Calculated properties

Mg2NiAl [P63/mmc], -0.75% uniaxial strain along [1-100]; MS-PBEl; mean density of states in a window of roughly ±0.2 eV centred on E_F: 0.331 states/eV per atom